Simulation summary

Task: estimate the scalar-relativistic CCSD(T) result for an isolated neutral Ti–As atom pair (lowest-lying state found, measured from the free-atom dissociation limit) (remark: not checked against measurements).
Answer: interaction energy at a separation of 1.3 Å 28.88 eV, interaction energy at a separation of 1.4 Å 18.26 eV, interaction energy at a separation of 1.5 Å 11.31 eV and interaction energy at a separation of 1.8 Å 0.747 eV

Task: estimate the scalar-relativistic PBE0 result for an isolated neutral Hg–Tl atom pair (lowest-lying state found, measured from the free-atom dissociation limit) (remark: not checked against measurements).
Answer: interaction energy at a separation of 0.45 Å 8374.5 eV, interaction energy at a separation of 0.5 Å 5842.5 eV, interaction energy at a separation of 0.6 Å 3095.8 eV, interaction energy at a separation of 0.7 Å 1762.5 eV, interaction energy at a separation of 0.8 Å 1045.6 eV and interaction energy at a separation of 0.9 Å 642.6 eV

Task: estimate the scalar-relativistic MP2 result for an isolated neutral Rb–Rh atom pair (lowest-lying state found, measured from the free-atom dissociation limit) (remark: not checked against measurements; less sure, as one determinant describes the pair poorly).
Answer: interaction energy at a separation of 2.2 Å -0.637 eV

Task: estimate the scalar-relativistic Hartree-Fock result for an isolated neutral Ne–Ca atom pair (lowest-lying state found, measured from the free-atom dissociation limit) (remark: not checked against measurements).
Answer: interaction energy at a separation of 1.5 Å 7.656 eV, interaction energy at a separation of 1.6 Å 5.120 eV, interaction energy at a separation of 1.8 Å 2.382 eV, interaction energy at a separation of 2 Å 1.238 eV, interaction energy at a separation of 2.2 Å 0.752 eV and interaction energy at a separation of 2.4 Å 0.521 eV

Task: estimate the scalar-relativistic PBE0 result for an isolated pair of neutral Be and Ta atoms (lowest electronic state found, relative to the separate atoms) (remark: not checked against measurements).
Answer: interaction energy at a separation of 0.15 Å 8661.3 eV, interaction energy at a separation of 0.2 Å 4775.2 eV, interaction energy at a separation of 0.25 Å 2892.9 eV, interaction energy at a separation of 0.3 Å 1884.3 eV, interaction energy at a separation of 0.35 Å 1284.1 eV and interaction energy at a separation of 0.4 Å 898.0 eV

Q: What does scalar-relativistic r2SCAN give for an isolated neutral S–Re atom pair (lowest-lying state found, measured from the free-atom dissociation limit) (remark: not checked against measurements; lacks spin-orbit coupling, which matters here)?
A: The interaction energy at a separation of 1.6 Å is 2.814 eV, the interaction energy at a separation of 1.8 Å is -2.336 eV and the interaction energy at a separation of 2 Å is -4.248 eV.

Task: estimate the scalar-relativistic Hartree-Fock result for an isolated neutral Os–Au atom pair (lowest-lying state found, measured from the free-atom dissociation limit) (remark: not checked against measurements; lacks spin-orbit coupling, which matters here).
Answer: interaction energy at a separation of 1.2 Å 128.8 eV, interaction energy at a separation of 1.3 Å 83.43 eV, interaction energy at a separation of 1.4 Å 55.02 eV, interaction energy at a separation of 1.5 Å 36.62 eV, interaction energy at a separation of 1.6 Å 24.51 eV and interaction energy at a separation of 1.8 Å 10.11 eV

Task: estimate the scalar-relativistic r2SCAN result for an isolated neutral Ti–Bi atom pair (lowest-lying state found, measured from the free-atom dissociation limit) (remark: not checked against measurements).
Answer: interaction energy at a separation of 0.3 Å 10224.2 eV, interaction energy at a separation of 0.35 Å 6843.3 eV, interaction energy at a separation of 0.4 Å 4691.2 eV, interaction energy at a separation of 0.45 Å 3325.5 eV, interaction energy at a separation of 0.5 Å 2428.6 eV and interaction energy at a separation of 0.6 Å 1357.6 eV

Q: What does scalar-relativistic r2SCAN give for an isolated neutral H–Ta atom pair (lowest-lying state found, measured from the free-atom dissociation limit) (remark: not checked against measurements)?
A: The interaction energy at a separation of 0.3 Å is 492.1 eV, the interaction energy at a separation of 0.35 Å is 337.0 eV and the interaction energy at a separation of 0.4 Å is 239.1 eV.

Q: What does scalar-relativistic ωB97M-V give for an isolated neutral Cr–Zr atom pair (lowest-lying state found, measured from the free-atom dissociation limit) (remark: not checked against measurements)?
A: The interaction energy at a separation of 1.2 Å is 35.11 eV, the interaction energy at a separation of 1.3 Å is 20.05 eV, the interaction energy at a separation of 1.4 Å is 11.05 eV, the interaction energy at a separation of 1.5 Å is 5.812 eV, the interaction energy at a separation of 1.6 Å is 2.781 eV and the interaction energy at a separation of 1.8 Å is 0.162 eV.

Task: estimate the scalar-relativistic MP2 result for an isolated pair of neutral Co and Zr atoms (lowest electronic state found, relative to the separate atoms) (remark: not checked against measurements).
Answer: interaction energy at a separation of 0.8 Å 290.3 eV and interaction energy at a separation of 0.9 Å 164.0 eV

Q: What does scalar-relativistic ωB97M-V give for an isolated neutral Cu–Ta atom pair (lowest-lying state found, measured from the free-atom dissociation limit) (remark: not checked against measurements)?
A: The interaction energy at a separation of 0.8 Å is 408.9 eV and the interaction energy at a separation of 0.9 Å is 239.2 eV.

Q: What does scalar-relativistic PBE0 give for an isolated neutral Al–As atom pair (lowest-lying state found, measured from the free-atom dissociation limit) (remark: not checked against measurements)?
A: The interaction energy at a separation of 0.2 Å is 8190.6 eV, the interaction energy at a separation of 0.25 Å is 5136.3 eV, the interaction energy at a separation of 0.3 Å is 3357.7 eV, the interaction energy at a separation of 0.35 Å is 2269.6 eV, the interaction energy at a separation of 0.4 Å is 1589.3 eV and the interaction energy at a separation of 0.45 Å is 1152.7 eV.

Q: What does scalar-relativistic PBE0 give for an isolated neutral Co–Kr atom pair (lowest-lying state found, measured from the free-atom dissociation limit) (remark: not checked against measurements)?
A: The interaction energy at a separation of 0.6 Å is 877.8 eV, the interaction energy at a separation of 0.7 Å is 514.7 eV, the interaction energy at a separation of 0.8 Å is 299.8 eV, the interaction energy at a separation of 0.9 Å is 176.3 eV, the interaction energy at a separation of 1 Å is 108.4 eV and the interaction energy at a separation of 1.1 Å is 68.49 eV.

Task: estimate the scalar-relativistic ωB97M-V result for an isolated pair of neutral Li and Y atoms (lowest electronic state found, relative to the separate atoms) (remark: not checked against measurements).
Answer: interaction energy at a separation of 2.4 Å 0.086 eV

Q: What does scalar-relativistic PBE0 give for an isolated pair of neutral Ca and Ta atoms (lowest electronic state found, relative to the separate atoms) (remark: not checked against measurements; lacks spin-orbit coupling, which matters here)?
A: The interaction energy at a separation of 1.6 Å is 10.74 eV, the interaction energy at a separation of 1.8 Å is 4.367 eV, the interaction energy at a separation of 2 Å is 1.707 eV, the interaction energy at a separation of 2.2 Å is 0.417 eV and the interaction energy at a separation of 2.4 Å is -0.230 eV.

Q: What does scalar-relativistic LDA give for an isolated neutral Br–Rb atom pair (lowest-lying state found, measured from the free-atom dissociation limit) (remark: not checked against measurements)?
A: The interaction energy at a separation of 0.7 Å is 645.4 eV, the interaction energy at a separation of 0.8 Å is 397.6 eV, the interaction energy at a separation of 0.9 Å is 258.9 eV, the interaction energy at a separation of 1 Å is 173.7 eV, the interaction energy at a separation of 1.1 Å is 117.7 eV and the interaction energy at a separation of 1.2 Å is 80.10 eV.

Task: estimate the scalar-relativistic CCSD(T) result for an isolated neutral Ca–W atom pair (lowest-lying state found, measured from the free-atom dissociation limit) (remark: not checked against measurements; lacks spin-orbit coupling, which matters here).
Answer: interaction energy at a separation of 1 Å 141.1 eV, interaction energy at a separation of 1.1 Å 90.30 eV, interaction energy at a separation of 1.2 Å 59.02 eV, interaction energy at a separation of 1.3 Å 38.65 eV, interaction energy at a separation of 1.4 Å 24.87 eV and interaction energy at a separation of 1.5 Å 15.86 eV

Task: estimate the scalar-relativistic CCSD(T) result for an isolated neutral Sn–Bi atom pair (lowest-lying state found, measured from the free-atom dissociation limit) (remark: not checked against measurements; lacks spin-orbit coupling, which matters here).
Answer: interaction energy at a separation of 2 Å 3.156 eV, interaction energy at a separation of 2.2 Å -0.242 eV and interaction energy at a separation of 2.4 Å -1.564 eV

Q: What does scalar-relativistic LDA give for an isolated pair of neutral Ca and Tl atoms (lowest electronic state found, relative to the separate atoms) (remark: not checked against measurements; lacks spin-orbit coupling, which matters here)?
A: The interaction energy at a separation of 1 Å is 178.7 eV, the interaction energy at a separation of 1.1 Å is 118.8 eV, the interaction energy at a separation of 1.2 Å is 80.28 eV, the interaction energy at a separation of 1.3 Å is 54.91 eV, the interaction energy at a separation of 1.4 Å is 37.88 eV and the interaction energy at a separation of 1.5 Å is 26.18 eV.

Q: What does scalar-relativistic Hartree-Fock give for an isolated neutral N–Ar atom pair (lowest-lying state found, measured from the free-atom dissociation limit) (remark: not checked against measurements)?
A: The interaction energy at a separation of 0.35 Å is 864.8 eV, the interaction energy at a separation of 0.4 Å is 624.2 eV, the interaction energy at a separation of 0.45 Å is 467.8 eV, the interaction energy at a separation of 0.5 Å is 361.6 eV, the interaction energy at a separation of 0.6 Å is 223.6 eV and the interaction energy at a separation of 0.7 Å is 132.8 eV.

Task: estimate the scalar-relativistic r2SCAN result for an isolated neutral Li–W atom pair (lowest-lying state found, measured from the free-atom dissociation limit) (remark: not checked against measurements; lacks spin-orbit coupling, which matters here).
Answer: interaction energy at a separation of 1.3 Å 8.788 eV, interaction energy at a separation of 1.4 Å 6.360 eV, interaction energy at a separation of 1.5 Å 4.819 eV, interaction energy at a separation of 1.6 Å 3.218 eV, interaction energy at a separation of 1.8 Å 1.114 eV and interaction energy at a separation of 2 Å -0.086 eV

Task: estimate the scalar-relativistic LDA result for an isolated pair of neutral Ag and Cd atoms (lowest electronic state found, relative to the separate atoms) (remark: not checked against measurements).
Answer: interaction energy at a separation of 0.35 Å 8702.9 eV, interaction energy at a separation of 0.4 Å 5987.1 eV, interaction energy at a separation of 0.45 Å 4314.4 eV, interaction energy at a separation of 0.5 Å 3206.9 eV, interaction energy at a separation of 0.6 Å 1827.2 eV and interaction energy at a separation of 0.7 Å 1042.0 eV

Task: estimate the scalar-relativistic ωB97M-V result for an isolated neutral B–Ag atom pair (lowest-lying state found, measured from the free-atom dissociation limit) (remark: not checked against measurements).
Answer: interaction energy at a separation of 0.9 Å 57.49 eV, interaction energy at a separation of 1 Å 34.25 eV, interaction energy at a separation of 1.1 Å 20.60 eV, interaction energy at a separation of 1.2 Å 12.29 eV, interaction energy at a separation of 1.3 Å 7.071 eV and interaction energy at a separation of 1.4 Å 3.718 eV

Q: What does scalar-relativistic CCSD(T) give for an isolated neutral Ar–Ca atom pair (lowest-lying state found, measured from the free-atom dissociation limit) (remark: not checked against measurements)?
A: The interaction energy at a separation of 1.1 Å is 67.92 eV, the interaction energy at a separation of 1.2 Å is 48.96 eV, the interaction energy at a separation of 1.3 Å is 35.32 eV, the interaction energy at a separation of 1.4 Å is 25.60 eV, the interaction energy at a separation of 1.5 Å is 18.48 eV and the interaction energy at a separation of 1.6 Å is 13.25 eV.

Task: estimate the scalar-relativistic Hartree-Fock result for an isolated neutral Co–Zn atom pair (lowest-lying state found, measured from the free-atom dissociation limit) (remark: not checked against measurements).
Answer: interaction energy at a separation of 0.6 Å 664.3 eV, interaction energy at a separation of 0.7 Å 391.5 eV, interaction energy at a separation of 0.8 Å 241.6 eV, interaction energy at a separation of 0.9 Å 149.8 eV, interaction energy at a separation of 1 Å 94.85 eV and interaction energy at a separation of 1.1 Å 61.28 eV

Q: What does scalar-relativistic ωB97M-V give for an isolated pair of neutral Mn and Re atoms (lowest electronic state found, relative to the separate atoms) (remark: not checked against measurements; lacks spin-orbit coupling, which matters here)?
A: The interaction energy at a separation of 1.6 Å is 5.195 eV, the interaction energy at a separation of 1.8 Å is 2.674 eV, the interaction energy at a separation of 2 Å is 1.341 eV and the interaction energy at a separation of 2.2 Å is 0.591 eV.

Q: What does scalar-relativistic r2SCAN give for an isolated neutral Cl–Ge atom pair (lowest-lying state found, measured from the free-atom dissociation limit) (remark: not checked against measurements)?
A: The interaction energy at a separation of 1.8 Å is -2.452 eV and the interaction energy at a separation of 2 Å is -3.934 eV.

Q: What does scalar-relativistic MP2 give for an isolated neutral Ca–Co atom pair (lowest-lying state found, measured from the free-atom dissociation limit) (remark: not checked against measurements; far from CCSD(T), as second order isn't enough)?
A: The interaction energy at a separation of 1.1 Å is 32.08 eV, the interaction energy at a separation of 1.2 Å is 16.86 eV, the interaction energy at a separation of 1.3 Å is 7.431 eV and the interaction energy at a separation of 1.4 Å is 2.696 eV.

Q: What does scalar-relativistic Hartree-Fock give for an isolated neutral Mo–Te atom pair (lowest-lying state found, measured from the free-atom dissociation limit) (remark: not checked against measurements)?
A: The interaction energy at a separation of 0.35 Å is 8509.5 eV, the interaction energy at a separation of 0.4 Å is 5849.5 eV, the interaction energy at a separation of 0.45 Å is 4209.6 eV, the interaction energy at a separation of 0.5 Å is 3131.8 eV, the interaction energy at a separation of 0.6 Å is 1808.9 eV and the interaction energy at a separation of 0.7 Å is 1049.8 eV.

Q: What does scalar-relativistic Hartree-Fock give for an isolated neutral Sc–Pt atom pair (lowest-lying state found, measured from the free-atom dissociation limit) (remark: not checked against measurements; lacks spin-orbit coupling, which matters here)?
A: The interaction energy at a separation of 1.6 Å is 7.562 eV, the interaction energy at a separation of 1.8 Å is 1.996 eV and the interaction energy at a separation of 2 Å is -0.091 eV.

Q: What does scalar-relativistic r2SCAN give for an isolated pair of neutral Ta and Re atoms (lowest electronic state found, relative to the separate atoms) (remark: not checked against measurements)?
A: The interaction energy at a separation of 0.45 Å is 7239.3 eV, the interaction energy at a separation of 0.5 Å is 5085.7 eV, the interaction energy at a separation of 0.6 Å is 2570.9 eV, the interaction energy at a separation of 0.7 Å is 1381.9 eV, the interaction energy at a separation of 0.8 Å is 777.4 eV and the interaction energy at a separation of 0.9 Å is 447.9 eV.